Calculated properties

Task: estimate the r2SCAN+U result for orthorhombic PbMn2F6 (#31).
Answer: weak ferromagnetic magnetization μ_0M 2.4 mT

Task: estimate the r2SCAN+U result for orthorhombic MnPoO3 (#62).
Answer: weak ferromagnetic magnetization μ_0M 25.6 mT